Simulation summary

ordered LuSe₀.₇₅S₀.₂₅ [Pm-3m, #221] was studied in r²SCAN, where its bulk modulus equals 97 GPa.
Fe3Ge2 [P-6m2] was studied in PBEsol, where its bulk modulus equals 166 GPa.
Within rigid-ion Morse (force field), Ba₂TiSnO₆ [Fm-3m, #225] is found to have a bulk modulus of 159 GPa.
Y₂Sc₅InN₈ [P4/mmm, #123] was studied in PET-MAD-S 1.6 (machine-learned potential), where its bulk modulus equals 177 GPa.
Cd4HgSe5 [Imm2] was studied in PBEsol, where its bulk modulus equals 52 GPa.
Within GFN1-xTB (tight binding), In2PAs [Ima2] is found to have a bulk modulus of 60 GPa.